DFT results

Task: estimate the r2SCAN+rVV10 result for the band of the Si-O stretch of OH bonded to Ru and Si (one mode per cell) at the reacting site after the step O-Ru(EtCp)* + N2H4 → O-Ru(NHNH2)* + EtCpH (earlier: Ru(EtCp)(dmpd) binds at O-H and loses dmpd as Hdmpd; dmpd = 2,4-dimethylpentadienyl) on hydroxylated α-cristobalite SiO$_2$(101) (single silanols, 4.9 OH/nm²) (1.6 nm² per periodic cell) (remark: such values missed their lab check in r2SCAN+rVV10; the product may have lower forms).
Answer: wave number (harmonic) 856 cm^-1 and harmonic wavenumber with deuterium substituted for hydrogen 854 cm^-1